When SrPdO3 (space group C2/m) (+2% biaxial strain in the (010) plane, other dimensions held) is calculated with DFT (PBEsol) (remark: without LO-TO splitting), the top zone-centre optical mode is 597 cm⁻¹.